formula, symmetry, system, functional, remark, result, experiment
2H-MoS2, P63/mmc, "Fe on Mo's site, in the growth that favours it most", r2SCAN+rVV10 with HSE06 band edges, -, formation energy with Fermi level at valence band top (charge +2) 2.41 eV; formation energy with Fermi level at valence band top (charge +1) 2.11 eV; formation energy with Fermi level at valence band top (charge 0) 2.29 eV; formation energy with Fermi level at valence band top (charge -1) 3.03 eV; formation energy with Fermi level at valence band top (charge -2) 4.25 eV, -
Ca3MgO4(001), "Pmmm, No. 47", "a half layer of CaO termination above Ca, from the bulk band edges", HSE, -, electron affinity -0.70 eV, -
2H-WSe2, "P63/mmc, No. 194", -, r2SCAN+rVV10, -, calculated band gap 1.12 eV, "band gap = 1.2 eV (2H, bulk, indirect)"
Al17O21N3, "P1, No. 1", "antisite nitrogen on the aluminum sublattice (NAl), 1a site at (0.74, 0.37, 0.51)", r2SCAN with HSE06 band edges, further charges may be stable, transition level above valence band (-2/-3) 3.85 eV; transition level below conduction band (-2/-3) 2.02 eV; transition level above valence band (-3/-4) 5.63 eV; transition level below conduction band (-3/-4) 0.24 eV, -
Ba2Mg3Si4(20-1), "C2/m, No. 12", Mg termination above Si and 2 Si, r²SCAN, -, outer atoms move out from slab middle (Mg) -0.20 Å, -
SrSc2O4(130), "Cmcm, No. 63", "SrO termination above 2 O, from the bulk band edges", r²SCAN, -, ionization potential 4.79 eV, -
YCo2Ge2(001), "I4/mmm, No. 139", Y termination above Ge, r²SCAN, -, work function 2.72 eV, -
Zn3Se2S, "Cc, No. 9", "zinc vacancy (VZn), 4a site at (0.02, 0.42, 0.01)", r2SCAN with HSE06 band edges, -, unpaired electrons (charge +2) 0.00; unpaired electrons (charge -1) 1; unpaired electrons (charge -2) 0.00, -
Y0.5In0.5TaO4, "P2/c, No. 13", chemically disordered alloy, r²SCAN, -, energy of formation -3.08 eV per atom, -
ferroelectric orthorhombic HfO2, -, tantalum–zirconium complex (TaHf–ZrHf), PBE0, some electrons of Ta_Hf–Zr_Hf(-5) may be the host's own; Ta_Hf–Zr_Hf(-5) may not be converged; some electrons of Ta_Hf(-4) may be the host's own, binding energy (positive if they attract) (Ta_Hf(-4) + Zr_Hf(-1) → Ta_Hf–Zr_Hf(-5)) 0.22 eV, -
AcBi3S6, P21/m, "Sn on Bi's site, site 2e at 0.06 0.25 0.16", DD-RSH-CAM, further charges may be stable, transition level above valence band (+1/-1) 1.16 eV; transition level below conduction band (+1/-1) 0.94 eV, -
Cd2BeO3, Cmc21, "(310) surface, ending in O over Cd", r²SCAN, -, surface energy 0.92 J/m², -
Cs3LiTi7O16, "P1, No. 1", "nitrogen dopant on an oxygen site (NO), 1a site at (0.45, 0.33, 0.58)", HSE, further charges may be stable, transition level above valence band (+3/+2) 1.75 eV; transition level below conduction band (+3/+2) 2.81 eV; transition level above valence band (+2/+1) 1.76 eV; transition level below conduction band (+2/+1) 2.80 eV; transition level above valence band (+1/-1) 1.76 eV; transition level below conduction band (+1/-1) 2.80 eV, -
ordered Ga0.25Al0.75Sb, "P-43m, No. 215", "antisite gallium on the aluminum sublattice (GaAl), growth conditions giving the lowest defect formation energy", r2SCAN+rVV10 with HSE06 band edges, -, formation energy with Fermi level at valence band top (charge 0) -0.02 eV, -
KAuS5, "Ibam, No. 72", "gold vacancy (VAu), growth conditions giving the lowest defect formation energy", r2SCAN with HSE06 band edges, "From another starting structure this defect rearranged the whole cell, so a lower form exists, its energies are upper limits, and its levels may be wrong", formation energy with Fermi level in mid gap 0.87 eV, -
C2H5CuO4P, "P21/c, No. 14", -, r2SCAN+rVV10, -, energy of formation -0.88 eV per atom, -
BaCu2GeS4, "P3121, No. 152", "antisite barium on the copper sublattice (BaCu), growth conditions giving the lowest defect formation energy", r2SCAN with HSE06 band edges, further charges may be stable, formation energy with Fermi level in mid gap 2.61 eV, -
BaYCuTe2Se, "Cmcm, No. 63", "copper vacancy (VCu), growth conditions giving the lowest defect formation energy", r2SCAN+rVV10 with HSE06 band edges, -, formation energy with Fermi level at valence band top (charge +1) 0.99 eV; formation energy with Fermi level at valence band top (charge 0) 0.78 eV; formation energy with Fermi level at valence band top (charge -1) 0.81 eV, -
V2Si(001), "Pnma, No. 62", V termination above Si, r²SCAN, -, work function 4.48 eV, -
zinc-blende Si0.5Ge0.5, -, "boron–oxygen complex (B(Si)–O(i)), atomically ordered alloy", r²SCAN, B_Si(-1) can rearrange into a lower defect, binding energy (positive if they attract) (B_Si(-1) + O_i(0) → B_Si–O_i(-1)) 0.22 eV, -
ordered In0.25Ga0.75N, "P3m1, No. 156", "nitrogen vacancy (VN), Wyckoff site 1b, x = 1/3, y = 2/3, z = 0.92, in equilibrium with the competing phases the host would decompose into", r2SCAN with HSE06 band edges, further charges may be stable, formation energy with Fermi level in mid gap -0.18 eV, -
monoclinic BaSi2O5(100), -, "a half layer of O termination above a half layer of SiO, a half layer of SiO, a half layer of O and O, from the bulk band edges", r²SCAN, -, electron affinity 2.24 eV, -
LaCu1.5Pd0.5Si2, I4/mmm, random alloy, r²SCAN, -, mean nearest neighbour distances (Cu–Si) 2.44 Å; mean nearest neighbour distances (Pd–Si) 2.47 Å, -
Hf3Pd4P3(100), "Pnma, No. 62", HfP termination above Hf, r²SCAN, -, outer atoms move out from slab middle (Hf) -0.19 Å; outer atoms move out from slab middle (P) 0.13 Å, -
Ba3Rh(CN)3(10-10), "P63/m, No. 176", N termination above Ba, r²SCAN, -, surface energy 0.48 J/m², -
SrLaZn2Si2, P-3m1, "(10-11) surface, ending in half a plane of La over Zn", r²SCAN, -, surface energy 1.14 J/m², -
ordered BaZr0.125Ti0.875O3(110), "I4mm, No. 107", "a half layer of O termination above Ba4Ti4O4 and, on the other side, a half layer of O termination above Ba4ZrTi3O4", r²SCAN, -, mean surface energy 1.28 J/m²; filled surface states above valence top 0.21 eV; mean tensile surface stress averaged over directions -0.2 N/m, -
KNb3O8, Cmcm, interstitial K, HSE, further charges may be stable, transition level above valence band (+1/0) 4.06 eV; transition level below conduction band (+1/0) 0.07 eV, -
α-Al2O3, R-3c, Ca on Al's site next to Zn on Al's site, PBE0, -, binding energy (positive if they attract) (Ca_Al(0) + Zn_Al(0) → Ca_Al–Zn_Al(0)) 0.80 eV; binding energy (positive if they attract) (Ca_Al(-1) + Zn_Al(0) → Ca_Al–Zn_Al(-1)) 0.48 eV; binding energy (positive if they attract) (Ca_Al(-1) + Zn_Al(-1) → Ca_Al–Zn_Al(-2)) -0.44 eV, -
InAl2Sb3, "Cc, No. 9", self-localized hole, r2SCAN+rVV10, no self-trapped carrier was found, trapping energy 0.00 eV, -
Pb6S5(131), "C2/m, No. 12", Pb6S5 termination above Pb6S5, r2SCAN+rVV10, -, outer atoms move out from slab middle (Pb) -0.20 Å, -
C14 Laves phase Mg2Cu3Si(10-11), -, a half layer of Si termination above MgCu, r²SCAN, -, surface energy 1.51 J/m², -